{"compound": "Hg1 Rb2 Se4 Sn1", "space_group": "I-42m", "method": "DFT (LDA)", "cell volume per atom [Å3/atom]": 28}
{"compound": "K1 O1 Tl1", "space_group": "C2/m", "method": "DFT-HSE06", "theoretical energy band gap [eV]": 1.9}
{"compound": "arsenic(II) sulfide (AsS)", "space_group": "C2/c", "method": "HSE06+D3", "shortest S–X distance (X in the first shell) [Å]": 2.220, "longest S bond length in the first coordination shell [Å]": 2.228}
{"compound": "Cd3 Hg2 Te6 Zn1", "space_group": "Cm", "system": "+3% biaxial strain in the (001) plane, other dimensions held", "method": "DFT-r2SCAN", "theoretical energy band gap [eV]": 0.3}
{"compound": "C3 Ge3 Si2", "space_group": "R3m", "method": "DFT-r2SCAN", "formation energy per atom [eV/atom]": 1.0}
{"compound": "NiTe2", "space_group": "P63/mmc", "method": "DFT-HSE06", "density of states N(E) averaged over approximately E_F ± 0.2 eV [states/eV per atom]": 0.420}
{"compound": "C14H22CuN4", "space_group": "P-1", "method": "optB88-vdW+U", "remark": "doubtful", "electron effective mass [mₑ]": 5.23}
{"compound": "alpha-cobalt metal", "space_group": "P6_3/mmc", "system": "spins up-down-up-down", "method": "DFT-r2SCAN", "net magnetic moment μ [μB/atom]": 0.0, "experimental value": "Co (P63/mmc): saturation moment per atom = 1.72 μB (extrapolated to 0 K)"}
{"compound": "BaFePtO6", "space_group": "P-31c", "method": "PBEsol+DMFT", "maximum dynamically screened moment of a d shell in the paramagnetic state [μB]": 2.627, "largest instantaneous d-shell magnetic moment [μB]": 2.958}
{"compound": "Ba1 Ga2 Mg1 Zn1", "space_group": "F222", "method": "MACE-MPA-0 (machine-learned potential)", "cell volume per atom [Å3/atom]": 24}
{"compound": "EuAg2Si2", "space_group": "I4/mmm", "method": "DFT-PBEsol", "density of states N(E) averaged over approximately E_F ± 0.2 eV [states/eV per atom]": 1.391, "near-E_F spin polarization [%]": 80.20, "largest on-site spin moment [μB]": 6.454}
{"compound": "Au2InPd7Sn2", "space_group": "Cm", "system": "at 20 GPa", "method": "r2SCAN+SOC", "density of states N(E) averaged over approximately E_F ± 0.4 eV [states/eV per atom]": 0.355}
{"compound": "Ag2 Ge1 O4 Pb1", "space_group": "I222", "system": "at 8 GPa", "method": "DFT-HSE06", "theoretical E_g^dir [eV]": 2.593, "reciprocal of the direction-averaged inverse hole effective mass [mₑ]": 0.822}
{"compound": "Al2 Ru1", "space_group": "I4/mmm", "system": "+0.5% uniaxial strain along [001]", "method": "DFT-HSE06", "strain energy [meV/atom]": 0.219, "axial stress under uniaxial loading (tensile positive) [GPa]": 1.158}
{"compound": "Cu1 I4 In1", "space_group": "C2/m", "system": "at 8 GPa", "method": "DFT (LDA)", "cell volume per atom [Å3/atom]": 26}
{"compound": "Ge3 Pt1 S1 Se3", "space_group": "Cm", "method": "DFT-r2SCAN", "remark": "doubtful: it relaxed to a cell whose proportions differ from the given one's by over 8%", "bulk modulus K [GPa]": 18}
{"compound": "Br2 Pb2 Se1", "space_group": "R-3m", "system": "-1.2% uniaxial strain along [1-100]", "method": "DFT-HSE06", "theoretical E_g^dir [eV]": 2.034}
{"compound": "In1 Pd2 Pt6", "space_group": "Imm2", "system": "+1.5% biaxial strain in the (100) plane", "method": "DFT-HSE06", "cell volume per atom [Å3/atom]": 16}
{"compound": "PtIn3", "space_group": "I4/mmm", "method": "vdW-DF-cx", "remark": "doubtful: the cell is unstable against strain in DFT", "elastic constant C11 [GPa]": 70.15, "elastic constant C12 [GPa]": 88.50, "elastic constant C13 [GPa]": 68.07, "elastic constant C33 [GPa]": 107.8, "elastic constant C44 [GPa]": -9.03}
{"compound": "Hf4NbGa3", "space_group": "I4/mmm", "system": "on the lattice of Ti4NbGa3", "method": "DFT-r2SCAN", "reflectance at 589 nm [%]": 60.70, "optical constant n at 589 nm": 5.111, "k (589 nm)": 3.830, "optical constant n at 193 nm": 1.380, "k (193 nm)": 2.281}
{"compound": "Cr1 Pd5 Te1", "space_group": "P4/mmm", "method": "DFT-r2SCAN", "theoretical energy band gap [eV]": 0.0}
{"compound": "Co2 Cu1 Ni1", "space_group": "P4mm", "method": "DFT-HSE06", "remark": "doubtful: it includes the strain energy of another functional's geometry", "formation energy per atom [eV/atom]": 0.0}
{"compound": "ordered Mg0.5Cd0.5Se", "space_group": "Amm2", "method": "r2SCAN-L", "cell volume per atom [Å3/atom]": 29}
{"compound": "GdNiO2", "space_group": "P4/mmm", "system": "at 4 GPa", "method": "TASK", "net magnetic moment μ [μB/atom]": 2.0}
{"compound": "YTi2Ru3", "space_group": "P4/mmm", "method": "MACE-MPA-0 (machine-learned potential)", "formation energy per atom [eV/atom]": -0.6}
{"compound": "Ca3 Cu4 In2", "space_group": "C2/m", "method": "DFT-PBEsol", "formation energy per atom [eV/atom]": -0.2}
{"compound": "Ga1 In2 Zr1", "space_group": "I4/mmm", "method": "DFT-PBEsol", "cell volume per atom [Å3/atom]": 20}
{"compound": "Ag4CdHgBr8", "space_group": "Amm2", "method": "DFT-r2SCAN", "unit-cell edge length a [Å]": 8.596, "b-axis lattice constant [Å]": 8.603, "cell length c [Å]": 12.15, "crystal density [g/cm3]": 5.115, "average nearest-neighbor distance ⟨d_NN⟩ [Å]": 2.662}
{"compound": "C2 Li1 Ni1 O6", "space_group": "R-3", "method": "rMS-RPBEl", "remark": "doubtful: it includes the strain energy of another functional's geometry", "formation energy per atom [eV/atom]": -1.2}
{"compound": "Co1 Nb2 Sb1", "space_group": "P2_1/m", "method": "DFT-HSE06", "remark": "doubtful", "formation energy per atom [eV/atom]": -0.2}
{"compound": "Al6 Nb1 W1", "space_group": "Cmmm", "method": "DFT-PBEsol", "cell volume per atom [Å3/atom]": 15}
{"compound": "Co1 Cs1 O4 Rb2", "space_group": "I-4m2", "method": "DFT-r2SCAN", "theoretical energy band gap [eV]": 0.5}